Calculations on Y5Ni2Au (#140) with r2SCAN yield a mean Bader basin volume (Y) of 18.8 Å³, a mean Bader basin volume (Ni) of 26.9 Å³ and a mean Bader basin volume (Au) of 39.9 Å³.